{"compound": "bismuth indate", "space_group": "Pnma", "method": "AM05", "computed band-gap energy [eV]": 2.41}
{"compound": "SrLa2", "space_group": "I4/mmm", "system": "(110) surface, 7.9 Å film", "method": "AM05", "near-Fermi-level density of states (DOS, window half-width ≈ 0.2 eV) [states/eV per atom]": 1.600}
{"compound": "AuCuIn4", "space_group": "P4/mmm", "system": "(101) surface, 7.4 Å film", "method": "EV93", "WF [eV]": 3.42}
{"compound": "YPdGe2", "space_group": "Cmcm", "method": "DFT-HSE06", "near-Fermi-level density of states (DOS, window half-width ≈ 0.2 eV) [states/eV per atom]": 0.258}
{"compound": "Sc₅GaN₆", "space_group": "Pmmm", "system": "neutral Sc vacancy (VSc) (site 2 of 3), supercell size: 48 atoms, reference: pure elements", "method": "PET-OMat-S (machine-learned potential)", "defect formation enthalpy ΔHf [eV]": 8.95}
{"compound": "Ca2LaNi", "space_group": "P4mm", "system": "(110) surface, 7.5 Å film", "method": "DFT-r2SCAN", "near-Fermi-level density of states (DOS, window half-width ≈ 0.2 eV) [states/eV per atom]": 0.894}
{"compound": "TiNbWAl", "space_group": "F4̄3m", "system": "neutral W on the Ti site (WTi), periodic cell with 32 atoms", "method": "DFT (LDA)", "near-Fermi-level density of states (DOS, window half-width ≈ 0.4 eV) [states/eV per atom]": 0.828}
{"compound": "UTi₂O₆", "space_group": "C2/m", "method": "DFT-PBEsol", "maximum spin magnetic moment on a single atom [Bohr magnetons]": 1.367}
{"compound": "CaHgBr₂ (112̄0)", "space_group": "R3̄m", "system": "slab thickness = 6.2 Å", "method": "DFT-HSE06", "computed Eg (direct) [eV]": 4.100}
{"compound": "AgTlO₂", "space_group": "R3̄m", "method": "DFT (LDA)", "volume per atom [Å3/atom]": 15.9}
{"compound": "Mg₃HfZr₂Ni₃", "space_group": "Amm2", "method": "DFT-r2SCAN", "computed band-gap energy [eV]": 0.00}
{"compound": "CaCoF₄ (101)", "space_group": "I4₁/a", "system": "slab thickness = 9.4 Å", "method": "HISS", "computed band-gap energy [eV]": 6.36}